First-principles data

Within r2SCAN meta-GGA, Ca3Ni8Cu (R-3m) (remark: metallic, and in good metals electrons carry most of the heat) is found to have a bulk over shear modulus of 2.17, a longitudinal sound speed of 5.31 km/s, a transverse sound speed of 2.84 km/s, a mean sound speed of 3.17 km/s, a Debye temperature of 388 K and a minimum lattice thermal conductivity of 1.0 W/(m K). Bi$_3$La$_2$Ca (Immm, no. 71) was studied in r²SCAN+rVV10, where its volume equals 36 Å³/atom. Pt$_6$YB$_2$ (P6/mmm, no. 191) was studied in r2SCAN meta-GGA, where its bulk modulus equals 195 GPa. Within r2SCAN meta-GGA, GaPt$_6$Ni (P4/mmm, no. 123) is found to have a largest spin moment within a sphere of 1.23 μB. MgCuAs$_2$O$_7$ (P2$_1$/c, no. 14) was studied in HSE06 hybrid DFT, where its sizes of the largest moments within atomic spheres (Cu) equals 0.78 μB. YF$_3$ (P6$_3$/m, no. 176) was studied in r²SCAN shifted to the HSE06 gap, where its onset of direct absorption at 1 per μm equals 10.77 eV, its calculated onset above band gap equals 0.34 eV, its onset of direct absorption at 10 per μm equals 10.92 eV, its direct absorption at 589 nm equals 0.00 per μm and its efficiency of an ideal solar cell 0.5 μm thick by direct absorption equals 0.0 %. TiPd12In3 (P4/mmm) was studied in r2SCAN meta-GGA, where its states at the Fermi level per eV per atom of its element (Ti 3d) equals 0.65, its states at the Fermi level per eV per atom of its element (Pd 4d) equals 0.57, its states at the Fermi level per eV per atom of its element (In 5s) equals 0.16 and its states at the Fermi level per eV per atom of its element (In 5p) equals 0.14. Within r2SCAN meta-GGA, Fe$_5$Mn$_2$Cr (I4/mmm, no. 139) is found to have a formation energy of 0.2 eV/atom. Within r²SCAN+rVV10, PbTe$_3$ (Im-3m, no. 229) is found to have a volume of 33 Å³/atom. Within r2SCAN meta-GGA, Ca2Ir (I4/mcm) is found to have a field gradient Vzz (Ca) of -4.72 ×10²¹ V/m², a field gradient's asymmetry (Ca) of 0.36, a quadrupole coupling size (Ca) of 4.65 MHz and a highest NQR line (Ca) of 0.984 MHz. ScMnIn5 (P4/mmm) was studied in r2SCAN meta-GGA, where its mean Bader basin volume (Sc) equals 13.3 Å³, its mean Bader basin volume (Mn) equals 15.0 Å³ and its mean Bader basin volume (In) equals 26.0 Å³. Within r2SCAN meta-GGA, Ti5As2S (Pbam) (remark: metallic, and in good metals electrons carry most of the heat) is found to have a bulk over shear modulus of 2.09, a longitudinal sound speed of 6.53 km/s, a transverse sound speed of 3.53 km/s, a mean sound speed of 3.94 km/s, a Debye temperature of 469 K and a minimum lattice thermal conductivity of 1.2 W/(m K). Within r²SCAN+rVV10, YbCaPBr (R3m, no. 160) is found to have an interband ε2 (3 eV) of 4.9 and an interband ε2 (5 eV) of 4.9. Within r2SCAN meta-GGA, ZnRh$_5$Mg$_2$Si$_2$ (P4/mbm, no. 127) is found to have a mean Bader charge (Mg) of 1.64 e, a mean Bader charge (Rh) of -1.14 e, a mean Bader charge (Zn) of 0.33 e and a mean Bader charge (Si) of 1.04 e. AlOs$_2$V$_2$ (I4/mmm, no. 139) was studied in r2SCAN meta-GGA, where its interband ε2 (0.5 eV) equals 5.9, its interband ε2 (0.75 eV) equals 12, its interband ε2 (1 eV) equals 14, its interband ε2 (1.25 eV) equals 13, its interband ε2 (1.5 eV) equals 16 and its interband ε2 (2 eV) equals 27. Within r²SCAN+U, NiLi$_6$Br$_8$ (Fm-3m, no. 225) is found to have a nearest neighbours (Ni–Br) of 2.59 Å and a nearest neighbours (Li–Br) of 2.73 Å.